Calculated properties

* clean RuAl(110) slab, O atom (bonded to C, and to Al and Ru of the surface) of intact adsorbed hexafluoroacetylacetone (enol), adsorbed at an areal density of 1.00/nm²: r2SCAN+rVV10 bond length d(O-C) 1.37 Å, length of the O-Al bond to the substrate 1.92 Å, length of the O-Ru bond to the substrate 2.20 Å, vertical offset Δz from the highest non-H atom of the pre-adsorption surface 1.5 Å
* the gas-phase reaction SeH(nPr) → SeH + nPr: a collision-limit estimate on ωB97M-V//PBE0-D3(BJ) (remark: not checked against measurements) upper bound on log10(k∞/s⁻¹) at 200 °C -10.4, upper bound on log10(k∞/s⁻¹) at 300 °C -5.5, upper bound on log10(k∞/s⁻¹) at 400 °C -2.0
* diamond cubic Si [Fd-3m], interstitial Zr, charge +1, spin 3/2, about Td symmetry, nucleus: Si with 4 Si at 2.32 to 2.35 Å, 4.84 Å from the atom with the most spin, mean of 4 alike: DD-PBE0 on HSE06 geometries spin-up minus spin-down electron count in the atom's Voronoi cell 0.018 electrons
* orthorhombic ScOs3B4 [Cmcm, orthorhombic], r2SCAN-optimized geometry with lattice parameters a < c < b: LAK Sharvin conductance per unit area through the (001) plane 0.318 ×10¹⁵ S/m², Sharvin conductance per unit area through the (100) plane 0.288 ×10¹⁵ S/m², Sharvin conductance per unit area through the (010) plane 0.0611 ×10¹⁵ S/m², Sharvin conductance per unit area through the (110) plane 0.280 ×10¹⁵ S/m², Sharvin conductance per unit area through the (101) plane 0.296 ×10¹⁵ S/m², Sharvin conductance per unit area through the (011) plane 0.253 ×10¹⁵ S/m²
* hexagonal tungsten monocarbide [P-6m2, hexagonal], r²SCAN geometry: PBEsol + Boltzmann transport with a constant mean free path (remark: the same calculation in r2SCAN missed its lab check) ordinary Hall effect (OHE) coefficient in a weak a-axis magnetic field at 295 K (negative for electrons) 7.61 ×10⁻¹⁰ m³/C, normal Hall coefficient at 295 K in a weak magnetic field parallel to c (negative for n-type conduction) 11.8 ×10⁻¹⁰ m³/C, ordinary ⟨RH⟩ (295 K, B → 0, orientation average) 9.01 ×10⁻¹⁰ m³/C
* monoclinic hafnium(IV) oxide [P21/c, monoclinic], interstitial N atom (N_i), charge +1, atom: N with 2 O at 1.47 to 1.52 Å and 2 Hf at 2.16 to 2.45 Å, part of the defect: DFT (r2SCAN) ground-state q_Bader(N) -0.17 e
* polar orthorhombic ZrO2 with Ce substituting for 6.25% of the cations, (111) layer under equibiaxial strain of +2%, one Zr30Ce2O64 special quasi-random cell, domain-wall-free switching with interchange of spacer and polar sublayers: DFT (r2SCAN) (remark: the same calculation in r2SCAN+rVV10 missed its lab check; real films switch at far lower fields) forward-switching intrinsic Ec, from the steepest gradient of the energy–polarization path 5.6 MV/cm, intrinsic coercive field from the maximum slope of the switching path, backward 5.6 MV/cm
* amorphous Ga-Zn-O with Ga:Zn = 2:1, Zn atom (bonded to 4 O; 3.95 Å from the defect) at interstitial H (charge -1; as H on metal; nearest metals Zn at 1.6 Å, Zn at 1.7 Å, Zn at 2.4 Å, Zn at 2.8 Å and Ga at 3.5 Å): HSE06 on r2SCAN geometries (remark: such values missed their lab check; a learned potential made the glass; usually not the lowest form at this charge; includes a lasting rearrangement of the glass) nuclear quadrupole coupling constant C_Q of ⁶⁷Zn 27.3 MHz
* rhodium deposition via RhH(PF3)4(g) + 1/4 CH3CH2OH(g) → Rh(s) + 4 PF3(g) + 1/2 CH4(g) + 1/4 H2O(g): RPBE//rev-vdW-DF2 (remark: this method missed its lab check, putting depositions too far uphill) reaction energy (electronic) 1.06 eV, ΔG_rxn (200 °C, each gas at 1 bar) -1.72 eV, ΔG_rxn (300 °C, each gas at 1 bar) -2.25 eV, ΔG_rxn (400 °C, each gas at 1 bar) -2.77 eV
* the reaction Ta(NH2)Cp(CO)* → TaCp(CO)* + NH2* on N-terminated ε-TaN(10-11): harmonic transition-state theory on RPBE//rev-vdW-DF2 log10 of the forward rate constant in s⁻¹ at 200 °C 6.3, log10 of the forward rate constant in s⁻¹ at 300 °C 7.6, log10 of the forward rate constant in s⁻¹ at 400 °C 8.5, log10 of the site-normalized backward rate constant in s⁻¹ at unit coverages, 300 °C 1.4
* gas-phase DEA reaction NClBr + e⁻ → NBr + Cl⁻: B2GP-PLYP-D3(BJ)//ωB97X-D3(BJ) (remark: not checked against measurements) thermochemical threshold at 0 K -1.53 eV
* interstitial H in amorphous Ga-Zn oxide (Ga:Zn = 1:5), charge +1, as a hydroxyl whose O is bonded to Zn at 1.94 Å, Zn at 2.01 Å, Zn at 2.10 Å, with the next O 1.67 Å from H: DFT (r2SCAN) (remark: a learned potential made the glass; this method's wavenumbers just missed their lab check) harmonic O-H stretching frequency 3119 1/cm, length of the O–H bond 0.994 Å, Bader charge of the hydrogen atom 0.63 e